First-principles data

formula & space group & case & method & remark & result \\
\hline
Cu₂SiS₃ & Cmc2₁, orthorhombic & Si-site Co (Co_Si), 16.7% Co-doped & GGA-PBEsol & doubtful: the moment doesn't fit the electron count, so bands are partly filled on this k-mesh & net spin magnetisation per cell 1.873 Bohr magnetons; highest spin magnetic moment among all atomic sites 1.333 Bohr magnetons \\
α-germanium telluride & R3m, rhombohedral & Ge-site Cr (Cr_Ge), 6.25% Cr-doped & AM05 & - & net spin magnetisation per cell 4 Bohr magnetons; highest spin magnetic moment among all atomic sites 3.821 Bohr magnetons \\
Cs2ZrCl4Br2 & C2/m & neutral Cs vacancy, 36-atom cell & r2SCAN+rVV10 & - & net spin magnetisation per cell 1 Bohr magnetons; highest spin magnetic moment among all atomic sites 0.083 Bohr magnetons \\
Na₃LuCl₆ & R3, rhombohedral & neutral vacancy on the Cl sublattice (V_Cl) (site 1 of 2), 30-atom supercell & LDA & - & net spin magnetisation per cell 1 Bohr magnetons; highest spin magnetic moment among all atomic sites 0.165 Bohr magnetons \\
copper metasilicate & Pmma, orthorhombic & Cu-site Se (Se_Cu), substitution level 1/8 & PBEsol+SOC & not the ground state & net spin magnetisation per cell 6.986 Bohr magnetons; highest spin magnetic moment among all atomic sites 0.645 Bohr magnetons; magnitude of the largest atomic orbital magnetic moment 0.038 Bohr magnetons \\
cesium tribromide & R3̄m, rhombohedral & Br-site Se (Se_Br) (2-fold site), substitution level 1/24 & GGA-PBEsol & - & net spin magnetisation per cell 1 Bohr magnetons; highest spin magnetic moment among all atomic sites 0.468 Bohr magnetons \\
Ta₃Nb₃AsP₅ & Cm, monoclinic & neutral vacancy on the Ta sublattice (V_Ta) (site 1 of 3), 36-atom supercell & r²SCAN & - & net spin magnetisation per cell 1.017 Bohr magnetons; highest spin magnetic moment among all atomic sites 0.107 Bohr magnetons \\
Sr₃NBi & Pm3̄m, cubic & N-site Si (Si_N), substitution level 1/7 & PBEsol+D3 & doubtful & net spin magnetisation per cell 0.134 Bohr magnetons; highest spin magnetic moment among all atomic sites 0.050 Bohr magnetons \\
double perovskite Sr2AlTaO6 & Fm-3m & Fe substituting for Ta, 1 in 4 & r2SCAN+rVV10 & - & net spin magnetisation per cell 3 Bohr magnetons; highest spin magnetic moment among all atomic sites 2.464 Bohr magnetons \\
Ba2ZnNAs & P21/m & neutral N interstitial, 30-atom cell & GGA-PBEsol & - & net spin magnetisation per cell 1 Bohr magnetons; highest spin magnetic moment among all atomic sites 0.178 Bohr magnetons \\
SnGe₅ & P6₃mc, hexagonal & Ge-site As (As_Ge) (site 4 of 5), substitution level 1/40 & GGA-PBEsol & doubtful: the moment doesn't fit the electron count, so bands are partly filled on this k-mesh & net spin magnetisation per cell 0.526 Bohr magnetons; highest spin magnetic moment among all atomic sites 0.028 Bohr magnetons \\
Ba₂LaRuO₆ & R3̄, rhombohedral & O-site Br (Br_O), substitution level 1/18 & r2SCAN+D3(BJ) & not the ground state & net spin magnetisation per cell 8 Bohr magnetons; highest spin magnetic moment among all atomic sites 1.739 Bohr magnetons \\